Calculated properties

surface reaction CH<sub>3</sub>OH(ads) → CH<sub>3</sub>(ads) + OH(ads) on CO-covered Ru(10-15) (8.9 CO per nm²), supercell area of 1.35 nm² by RPBE//rev-vdW-DF2 (remark: not checked against measurements; the layer rearranges into a higher form than its reference, and a lower one may exist; the search may have missed a lower arrangement of the layer) → reaction energy (each species adsorbed separately) 0.15 eV
wurtzite GaN with Be on 25% of the cation sites and Zr on 25% of the cation sites, stress-free, one quasi-random Ga24Be12Zr12N48 cell by HSE06 (remark: not checked against measurements) → longitudinal sound speed along c at open circuit 7.10 km/s
amorphous indium zinc oxide with an atomic In:Zn ratio of 1:2, In atom (bonded to 5 O at 2.09 to 2.13 Å), defect-free, melt-quenched sample 3 by LAK on r²SCAN geometries (remark: such values missed their lab check, which had only other elements; a learned potential made the glass) → quadrupole coupling C_Q of ¹¹⁵In 263 MHz
Al<sub>7</sub>BN<sub>8</sub> (Cm, no. 8), point defect Au<sub>B</sub>, alloy with ordered site occupancies by HSE06 (remark: spin-orbit coupling matters here, and is left out; less sure for a partly filled d or f shell; the host's gap may be too narrow) → transition level above valence band (-1/-2) 2.30 eV, transition level below conduction band (-1/-2) 2.75 eV